[transition-state theory on r²SCAN+rVV10] bare Ru(0001) slab, reaction Hf(NO3)4 → HfN4O12* (with its ring open) at a full inhibitor layer of butanethiol (bound by BuSH → C4H9S* + ½ H2; 5.7 per nm²), less one molecule per cell,, 1.57 nm² cell, gas at 10 Pa (remark: not checked against measurements; from a constrained structure, not a true saddle; the adsorbed precursor is ionized, so this holds only at about one per cell; the inhibitors move aside, over an unknown barrier; the top may be a constrained point on the way into the layer; with estimated vibrations): log10 of the site-normalized net reaction rate in s⁻¹ at 150 °C, with competing channels neglected = 4.1, log10 of the site-normalized net reaction rate in s⁻¹ at 250 °C, with competing channels neglected = 4.0, log10 of the site-normalized net reaction rate in s⁻¹ at 350 °C, with competing channels neglected = 3.9
[PBEsol] rocksalt-structured GaN with substitutional Nd at a cation fraction of 4.17%, stress-free, one quasi-random Ga46Nd2N48 cell (remark: not checked against measurements): unit-cell edge length a = 4.276 angstrom
[HSE06 on r²SCAN geometries] amorphous mixed oxide of indium, gallium and zinc in the atomic proportions 1:3:2, Ga atom (neighbours O at 1.80, 1.87 and 1.90 Å; nearest metal Zn at 2.79 Å; 1.58 Å from the defect) at an O vacancy (charge +1; the missing O was bonded to 1 Ga and 3 Zn; nearest metals Zn at 1.4 Å, Ga at 1.6 Å, Ga at 3.2 Å, Zn at 3.2 Å and Ga at 3.6 Å) (remark: a learned potential made the glass; this form is never the stable one in HSE06): s-orbital spin population in the atom's PAW sphere = 0.055 electrons, p spin population ρp inside the atom's PAW sphere = 0.089 electrons, d-orbital spin population in the atom's PAW sphere = 0.017 electrons
[r²SCAN + a Boltzmann size-effect model] Rh2As [Fm-3m], averaged over orientations, single crystal with fully diffuse surfaces (remark: not checked against measurements; its bulk resistivity comes from a calculation that missed its lab check): 295 K resistivity of a square nanowire, 5 nm × 5 nm cross-section = 24.0 μΩ cm, 295 K resistivity of a square nanowire, 10 nm × 10 nm cross-section = 14.3 μΩ cm, 295 K resistivity of a square nanowire, 20 nm × 20 nm cross-section = 9.28 μΩ cm, 295 K resistivity of a square nanowire, 50 nm × 50 nm cross-section = 6.25 μΩ cm